Task: estimate the DFT-PBEsol result for tetragonal Hf-Ni compound Hf5Ni3 in P4/mmm.
Answer: density of states within about 0.2 eV of the Fermi level 0.905 states/eV per atom